Ge2TeSe, sheet
functional: HSE06@PBE
theoretical Eg: 1.37 eV

In2Ga3PAs4 in I-4m2, (1 0 0) surface, d_slab = 8.2 Å
functional: TPSS
theoretical Eg: 1.03 eV

rhodium silicide, (010)-oriented film, ~9 Å thick
functional: r2SCAN meta-GGA
theoretical Eg: 0.00 eV

low cristobalite (silica)
functional: PBE0@PBE
theoretical Eg: 8.29 eV
lab value: SiO2 (quartz, P3121): band gap = 9.0 eV (approximate)